Simulation summary

compound, symmetry, functional, result
V3Cr4Mn, P4/mmm, DFT (r2SCAN), mean Bader charge on vanadium atoms 0.45 e; mean Bader charge on chromium atoms -0.29 e; mean Bader charge on manganese atoms -0.21 e
CdInGaTeSe3, P1, r²SCAN+rVV10, V_zz at the Cd nucleus -1.19 ×10²¹ V/m²; quadrupole asymmetry parameter for cadmium 0.84; V_zz at the In nucleus 1.70 ×10²¹ V/m²; quadrupole asymmetry parameter for indium 0.79; In quadrupolar coupling constant C_Q (absolute value) 31.7 MHz; highest NQR transition frequency for In 5.01 MHz
Cs3La2YTe6, C2/m, r²SCAN+rVV10, energy above the convex hull 5 meV per atom; energy of cohesion 4.24 eV per atom; D_calc 5.10 g/cm³; SOC-corrected formation energy -1.720 eV per atom
Sr3YB24, Pmmm, DFT (r2SCAN), V_zz at the Y nucleus 1.26 ×10²¹ V/m²; quadrupole asymmetry parameter for yttrium 0.95
Rh9IrZn2, P4/mmm, DFT (r2SCAN), minimum rhodium–iridium bond distance d_min 2.67 Å; NN Rh–Rh separation 2.67 Å; minimum rhodium–zinc bond distance d_min 2.67 Å
Nd2(C2O4)3·6H2O, P-1, r²SCAN+rVV10, bulk-to-shear modulus ratio 2.45; longitudinal speed of sound 4.29 km s⁻¹; transverse acoustic velocity 2.20 km s⁻¹; v_m 2.47 km s⁻¹; Debye temperature θ_D 341 K; minimal lattice thermal conductivity (k_min) 1.0 W/(m·K)
LaIn2GaBr6, R3, hybrid DFT (HSE06), theoretical bandgap energy 3.57 eV
Sc2P3N7, P-421m, DFT (r2SCAN), CBM effective mass 1.30 m0